MS1 predicts that a Zn_{In} center (site 3 of 3) in In3Ga5P2As6 (P1, triclinic) (substitution level 1/6) (remark: doubtful: it includes the strain energy of another functional's geometry) has a substitution energy E_sub of 0.4 eV. PET-OMAD-S (machine-learned potential) gives an Y_{Ba} center in Ba2CuO3 (Immm, orthorhombic) (substitution level 1/10) a substitution energy E_sub of -2.0 eV. rev-vdW-DF2 predicts that a Zn_{Sn} center in 1T-tin diselenide (substitution level 1/9) has a substitution energy E_sub of 1.1 eV. r²SCAN+SOC predicts that Au substituting for Cu in Zr4CuAs (P4/mcc) (1 in 4) (remark: doubtful: it includes the strain energy of another functional's geometry) has a substitution energy E_sub of -1.1 eV. r²SCAN gives a Si_{Ge} center in SrMg6Ge2 (P4/mmm, tetragonal) (substitution level 1/8) a substitution energy E_sub of 0.4 eV. r²SCAN gives a Cs_{K} center in KNa4I5 (Immm, orthorhombic) (substitution level 1/5) a substitution energy E_sub of 0.3 eV. SevenNet-l3i5 (machine-learned potential) gives a Ga_{Zn} center in Sr3Cu2Zn2Sb4 (P-3m1, trigonal) (substitution level 1/6) a substitution energy E_sub of 0.2 eV. r²SCAN+D3(BJ) gives a Re_{Zn} center in wurtzite zinc sulfide (P63mc, hexagonal) (substitution level 1/24) (remark: doubtful: the run may have ended in a false, metastable or unconverged electronic or spin state) a substitution energy E_sub of 5.0 eV. r²SCAN+rVV10 predicts that a Ga_{Pd} center in PdSnSe3 (C2/m, monoclinic) (substitution level 1/6) has a substitution energy E_sub of 0.2 eV. HSE06 gives a Ge_{Ga} center in Zr2InGa2 (P4/mbm, tetragonal) (substitution level 1/12) (remark: doubtful: it includes the strain energy of another functional's geometry) a substitution energy E_sub of 0.1 eV. r²SCAN+D3(BJ) predicts that a C_{N} center (next to 2 Ti and 4 Zr) in HfZr4TiN6 (Pm, monoclinic) (substitution level 1/12) has a substitution energy E_sub of 1.5 eV. HSE06 gives a Sr_{W} center in C40 tungsten disilicide (substitution level 1/9) (remark: doubtful: it includes the strain energy of another functional's geometry) a substitution energy E_sub of 5.3 eV. AM05 gives In substituting for Cu in L12 AuCu3 (Pm-3m) (1 in 24) (remark: doubtful: it includes the strain energy of another functional's geometry) a substitution energy E_sub of 0.1 eV. PBEsol predicts that a Si_{As} center in rocksalt indium arsenide (substitution level 1/16) has a substitution energy E_sub of 1.0 eV. PET-OMat-S (machine-learned potential) predicts that an Ir_{Ti} center in cubic perovskite strontium titanate (substitution level 1/8) has a substitution energy E_sub of 7.5 eV. r²SCAN predicts that Ni substituting for Co (next to 6 Co) in TiTa3Co7Cu (P3m1) (1 in 21) (remark: doubtful) has a substitution energy E_sub of -0.2 eV. HSE06 predicts that a P_{O} center (4-fold site) in lutetium tantalate (P2/c, monoclinic) (substitution level 1/16) has a substitution energy E_sub of 7.6 eV. HSE06 predicts that a Sc_{Mg} center in MgMoF5 (C2/c, monoclinic) (substitution level 1/4) (remark: not the ground state; doubtful: it includes the strain energy of another functional's geometry) has a substitution energy E_sub of 0.0 eV. r²SCAN+rVV10 predicts that an Al_{Ga} center (next to 2 As and 2 Sb) in Ga4AsSb3 (P-4m2, tetragonal) (substitution level 1/16) has a substitution energy E_sub of -0.2 eV. r²SCAN+SOC predicts that Ca substituting for Mg in MgZn2S2Te (Imm2) (1 in 5) (remark: doubtful: it includes the strain energy of another functional's geometry) has a substitution energy E_sub of -0.7 eV. SevenNet-l3i5 (machine-learned potential) gives Lu substituting for In in delafossite CuInO2 (R-3m) (1 in 7) a substitution energy E_sub of -5.2 eV. PBEsol predicts that an O_{N} center (site 5 of 5) in In4Al2N5P (P3m1, trigonal) (substitution level 1/15) (remark: doubtful) has a substitution energy E_sub of -2.0 eV. SevenNet-l3i5 (machine-learned potential) gives an O_{N} center in InGa3N2As2 (Cmm2, orthorhombic) (substitution level 1/8) a substitution energy E_sub of -2.5 eV. optPBE-vdW predicts that a Ga_{Au} center (next to 3 In and 6 Lu) in LuAuIn (P31m, trigonal) (substitution level 1/9) (remark: doubtful: it includes the strain energy of another functional's geometry) has a substitution energy E_sub of 1.0 eV.